With DFT-PBEsol, we obtain for Ga migration by the vacancy mechanism in α-Ti (P63/mmc) (path: the lowest for long-range travel within one plane, on Ti's site, paired with a vacancy of Ti) (remark: a rival form or path lies close; this method missed its lab check) a migration volume (positive if pressure raises the barrier) of 2.1 Å³, a biaxial strain sensitivity of the activation energy for migration, (001) plane, tension positive of -74 meV/%, a smallest signed change in migration barrier per unit tensile strain over all orientations, uniaxial stress along [100] of -65 meV/% and a largest (most positive) strain coefficient of the migration energy among orientations, under uniaxial tension along [100] of 66 meV/%.